{"formula": "reaction NiCp(NO)(g) + SiH4(g) → NiSi(s) + 4/5 CpH(g) + CO(g) + 3/5 H2(g) + NH3(g)", "xc": "ωB97M(2) with measured sublimation enthalpies and rev-vdW-DF2's formation energy of the solid", "remark": "the same calculation in ωB97M-V missed its lab check", "reaction enthalpy ΔH at T = 298 K [eV]": -2.79}
{"formula": "amorphous Ga-Zn-O with Ga:Zn = 5:1", "case": "O atom (bonded to 3 Ga at 1.84 to 2.03 Å) (the lower in coupling of 2 such), defect-free, quenched sample 4", "xc": "LAK on r2SCAN geometries", "remark": "such values missed their lab check; a learned potential made the glass; the sign means little, as η is near 1", "C_Q(¹⁷O) [MHz]": -4.07}
{"formula": "aqueous reaction H2O + H16GeOSi9 (SMILES [OH][Ge]12[SiH2][SiH]3[SiH2][SiH]([SiH2][SiH]([SiH2]3)[SiH2]1)[SiH2]2) → H18GeO2Si9 (SMILES [OH][Ge]1([OH])[SiH2][SiH]2[SiH2][SiH]([SiH3])[SiH2][SiH]([SiH2]2)[SiH2]1)", "case": "undissociated molecules at 1 mol/L in pure water, no explicit solvent", "xc": "PBE0-D3(BJ)/SMD//B3LYP-D4", "remark": "checked against only a few measurements", "ΔG of reaction (25 °C) [kJ/mol]": 27.9}
{"formula": "Ti5Si3 (pentatitanium trisilicide)", "sg": "#193", "case": "Mn5Si3-type structure, in tension along [10-10], other stresses relaxed", "xc": "DFT (r2SCAN)", "length of the most stretched Ti–Si bond at 12.5% tensile strain [Å]": 2.873, "length of the most stretched Ti–Si bond at 15% tensile strain [Å]": 2.952, "length of the most stretched Ti–Si bond at 17.5% tensile strain [Å]": 3.035}
{"formula": "N on O's site near the interface of amorphous HfO2 on amorphous InGa3Zn2O8", "case": "2.3 Å into the amorphous InGa3Zn2O8 from interface 1, at a site bonded to 2 Ga + 1 In", "xc": "hybrid DFT (HSE06)", "remark": "one site in one model; its depth differs with its charge", "net spin moment of the cell at charge +5 [μ_B]": 0.00, "shortest bond distance from the N atom, to a neighbouring O, charge state +5 [Å]": 1.213, "q_IAO(N), charge state +5 [e]": 0.38}
{"formula": "gaseous TiEt4⁻", "case": "doublet, anion of: tetraethyltitanium", "xc": "ωB97X-D3(BJ)", "zero-point vibrational energy (ZPVE) [eV]": 6.820}
{"formula": "Pd in place of one Si atom 3.0 Å below the Si-terminated NiSi2(111) surface", "xc": "BEEF-vdW on rescaled rev-vdW-DF2 geometries", "remark": "the same calculation in rev-vdW-DF2 missed its lab check on pure metals", "formation energy of substitutional Pd on the Si site (referenced to the elemental solids) [eV]": -0.34, "ΔE_seg (this site minus the equivalent site at 4.6 Å depth) [eV]": 0.16}
{"formula": "a-SiOₓ, x = 1.5, with a single Ag interstitial", "case": "Fermi level at mid-gap", "xc": "PBEsol on r2SCAN geometries", "remark": "not checked against measurements; the glass is a bond-switching model; charge or spin leaves the guest in some cells", "energetically favored charge state [e]": 0.00}
{"formula": "CO2 on Al/Cu-terminated η2-CuAl(001) (axis setting b < c < a)", "xc": "r2SCAN+rVV10//rev-vdW-DF2", "remark": "the same calculation in rev-vdW-DF2 missed its lab check", "adsorption energy, with more negative values meaning stronger binding [eV]": -1.64, "reaction energy to form it from the gases H2O, CH4 and H2 [eV]": 0.68}
{"formula": "hafnon (hafnium(IV) silicate)", "case": "vacancy-mediated sulfur diffusion on the oxygen sublattice, path: the lowest for long-range travel, charge 0", "xc": "DFT (r2SCAN)", "remark": "a rival form or path lies close; not checked against measurements", "activation energy for migration under hydrostatic strain, volume change -1.5% [eV]": 4.079, "activation energy for migration under hydrostatic strain, volume change +1.5% [eV]": 3.910, "hopping barrier for (001) biaxial strain of -2% [eV]": 4.230, "hopping barrier for (001) biaxial strain of +2% [eV]": 3.578, "activation energy for migration in the most favorable orientation, uniaxially stressed along [100] to -1% strain [eV]": 3.980, "activation energy for migration in the most favorable orientation, uniaxially stressed along [100] to +1% strain [eV]": 3.828}
{"formula": "HfZrO4", "sg": "Pc", "case": "C on O's site next to Mg on Hf's site, polar orthorhombic phase, Hf and Zr in alternate (001) planes, charge -1, spin 1/2, on the O site with 2 Hf and 1 Zr at a mean 2.11 Å, about C1 symmetry, nucleus: O with 2 Hf at 2.06 to 2.38 Å and 2 Zr at 2.14 to 2.18 Å, 2.51 Å from the atom with the most spin", "xc": "DD-PBE0 on HSE06 geometries", "isotropic hyperfine parameter a for ¹⁷O [MHz]": -27.4, "anisotropic part b of the ¹⁷O hyperfine interaction (A∥ = a_iso + 2b) [MHz]": -5.61, "quadrupolar coupling constant χ of oxygen-17 [MHz]": -1.20, "net spin within the atom's Voronoi cell [electrons]": 0.043}
{"formula": "amorphous 1:3:6 indium-gallium-zinc oxide", "case": "O atom (bonded to 3 Zn; 3.10 Å from the defect) at an O vacancy (charge 0; the missing O was bonded to 1 Ga and 3 Zn; nearest metals Ga at 1.6 Å, Zn at 1.7 Å, Zn at 1.8 Å, Zn at 2.7 Å and Zn at 3.0 Å)", "xc": "DFT (r2SCAN)", "remark": "such values missed their lab check; a learned potential made the glass", "C_Q(¹⁷O) [MHz]": 5.27, "η_Q": 0.26}
{"formula": "Sc_Si in ScSi(010) (Sc termination, depth 2.1 Å)", "case": "axes c < a < b, Sc relaxes off the site", "xc": "rev-vdW-DF2", "remark": "this method missed its lab check on pure metals; a host atom moved far off its site", "formation energy of substitutional Sc on the Si site (referenced to the elemental solids) [eV]": 2.94}
{"formula": "NO on S's site in free-standing monolayer 1T-SnS2", "xc": "rev-vdW-DF2", "remark": "a lower bound, as the guest's own compounds aren't counted; not checked against measurements", "zero-charge formation energy under tin-rich conditions, with nitrogen from N2 gas and oxygen from O2 gas [eV]": -0.10, "zero-charge formation energy under sulfur-rich conditions, with nitrogen from N2 gas and oxygen from O2 gas [eV]": 0.46}
{"formula": "non-crystalline Ta3N5", "case": "reaction Ta-N + H2 → Ta-H + H-N of one molecule with one Ta-N bond, at one 2.2 Å bond picked for a low transition state, with the attacked Ta bonded to 6 N, and the leaving N to 4 Ta at angles of 96°, 98° and 160° to the bond, in the product", "xc": "r2SCAN+rVV10", "remark": "a learned potential made the glass; other bonds change too; the attacked bond doesn't fully break", "partial charge of the attacked tantalum from Bader analysis [e]": 2.55, "atoms-in-molecules (AIM) net charge of the leaving nitrogen [e]": -1.52, "net atomic charge of the molecule's attacking H from Bader analysis [e]": -0.45, "Bader charge q(H) of the transferred atom [e]": 0.45}
{"formula": "aminated monoclinic HfO2(001) (bridging NH2: 3.8 nm⁻², bridging OH: 3.8 nm⁻²)", "case": "surface Hf atom (bonded to 5 O and N, and to F of the adsorbate; 1.2 Å below the adsorbate-free surface's top heavy atom) beside intact adsorbed MoF6, coverage 0.95 per nm²", "xc": "r2SCAN ΔSCF on r2SCAN+rVV10 geometries", "remark": "its lab check passed, but had no case like this; the surface is metastable, as it has a lower form; at best metastable, as a reacted form is lower; less sure for a transition metal in a compound", "ΔBE(Hf 4f7/2) vs. the substrate peak [eV]": -0.13, "initial-state contribution to the Hf 4f7/2 core-level shift relative to the substrate peak [eV]": -0.29, "core-hole screening contribution to the Hf 4f7/2 BE shift relative to the substrate signal [eV]": 0.16}